DFT results

formula  symmetry  functional  average distance from the S site to its 2 nearest neighbors [Å]
monoclinic SnGe$_{2}$S$_{6}$  C2/c  r2SCAN  2.292
CsGaS$_{2}$-mC16  -  r2SCAN  2.288